Simulation summary

compound, symmetry, system, theory, electron affinity [eV]
Sr2Cr3O8, P-1, "(010) surface, ending in O over O and Sr, from the bulk band edges", r2SCAN+U, 3.93